Computed values

Within SevenNet-l3i5 (machine-learned potential), Ti<sub>2</sub>TaVC<sub>4</sub> (space group #12) (-4.5% (001) biaxial strain) is found to have a strain energy E<sub>s</sub> of 76.63 meV/atom and a direction-averaged in-plane stress σ<sub>ip</sub> (positive for tension) of -27.86 GPa. Ag<sub>2</sub>Cu<sub>3</sub>NiSn<sub>2</sub> (space group #6) (+2% uniaxial strain parallel to [001]) was studied in GGA-PBEsol, where its DOS within ~0.2 eV of E<sub>F</sub> equals 0.356 states/eV per atom, its strain energy E<sub>s</sub> equals 1.908 meV/atom and its applied uniaxial stress (σ > 0 for tension) equals 1.931 GPa. Within GW (G0W0 from PBE), rock-salt aluminum nitride (-1% uniaxial strain parallel to [111]) is found to have a theoretical band gap of 5.91 eV. Experimentally, unstrained AlN (wurtzite, P63mc) has a band gap of 6.2 eV (300 K, direct). ordered In<sub>0.5</sub>Al<sub>0.5</sub>N (space group #156) was studied in PW91, where its theoretical direct band gap equals 0.707 eV. Experiment gives In0.5Al0.5N (alloy, wurtzite, P63mc) an optical gap of 2.56 eV (film, sputtered on sapphire, degenerate n-type 10^20-10^21 cm-3, Burstein-Moss shifted).